First-principles data

Task: estimate the r²SCAN+rVV10 result for tetragonal S1 Sn5 Te4 in I4/mmm.
Answer: ε<sub>2</sub>^inter(0.5 eV) 18, ε<sub>2</sub>^inter(0.75 eV) 24, ε<sub>2</sub>^inter(1 eV) 39, ε<sub>2</sub>^inter(1.25 eV) 53, ε<sub>2</sub>^inter(1.5 eV) 61 and ε<sub>2</sub>^inter(2 eV) 47

Q: What does DFT-r2SCAN give for Ba3Rh2Ga9 in Immm?
A: The unscreened Drude plasma energy is 2.96 eV, the lowest principal unscreened plasma frequency is 2.14 eV, the energy of the lowest-lying plasmon is 11.86 eV, the localized surface plasmon resonance quality factor −ε<sub>1</sub>/ε<sub>2</sub> at 633 nm is 0.10, the total solar absorptance of an opaque surface is 44 % and the daylight transmittance of a 10 nm film is 26 %.

Q: What does r²SCAN+U give for triclinic Co1 Ni1 O12 V4 in P1?
A: The net magnetization is 0.28 Bohr magnetons per atom.

Q: What does DFT-r2SCAN give for rhombohedral Au1 O2 Zn1 in R-3m?
A: The CIE L* is 54, the CIELAB red-green coordinate a* is 39, the b* value is 28 and the chroma (C*<sub>ab</sub>) is 48.